First-principles data

Compound  Symmetry  Theory  Remark  ΔE$_f$ [eV atom⁻¹]  lab value
Sc3InO6  R-3  r2SCAN+D3(BJ)  -  -3.35  -
Cs$_3$Ta$_2$NbO$_9$  Cmmm  SevenNet-l3i5 (machine-learned potential)  -  -2.31  -
AlB2-type hafnium diboride  -  PBEsol+SOC  -  -1.09  formation enthalpy = -336.6 kJ/mol (hexagonal, 298 K)
LiZrNO  Pmmn  r²SCAN  -  -2.31  -
orthorhombic perovskite SZO  Pnma  GGA-PBEsol  -  -3.38  formation enthalpy = -1778.2 kJ/mol (298 K)
Hf$_2$TiO$_6$  P$\bar{3}$m1  r2SCAN+D3(BJ)  -  -3.35  -
Sn3Ge7  R3m  HSE  -  0.09  -
NbCo$_2$B$_2$  I4/mmm  PET-OMat-S (machine-learned potential)  -  -0.53  -
Y$_2$Cu$_2$Zn  Immm  GGA-PBEsol  -  -0.28  -
Hf$_2$SbS  R3m  MACE-MPA-0 (machine-learned potential)  -  -0.86  -
K4H4TeSSe2  Cm  r²SCAN  -  -0.79  -
Ga4AlAs3N2  C2  rev-vdW-DF2  doubtful: it includes the strain energy of another functional's geometry  -0.37  -
Zr$_5$TiSn$_2$  I4/mmm  r²SCAN  -  -0.37  -
In$_4$Se$_5$S  Cm  PET-MAD-S 1.6+D3(BJ) (machine-learned potential)  -  -0.70  -
HfTa$_2$V$_3$C$_6$  P4mm  DFT-LDA  doubtful: it includes the strain energy of another functional's geometry  -0.54  -
silicon monotelluride  Cmc2$_1$  MACE-MPA-0 (machine-learned potential)  doubtful: it includes the strain energy of another functional's geometry  -0.02  -